compound, space group, case, theory, result
ZnIn2Te4, I-4, -, PET-MAD-S 1.6 (machine-learned potential), volume 34 Å³/atom
BaSr2V3O9, C2221, -, PBE+U, largest spin moment on one atom 1.060 μB
Hf3Ru3BiAsP, P-6, at a pressure of 2.5 GPa, PBEsol, lattice constant a 6.640 Å; lattice constant c 3.876 Å; density 12.94 g/cm³; mean distance to the nearest neighbour 2.537 Å; shortest distance from P to its first shell of neighbours 2.411 Å; longest distance from P to its first shell of neighbours 2.648 Å
Pb2ZrTiO6, P4mm, -, r2SCAN+rVV10, volume 13 Å³/atom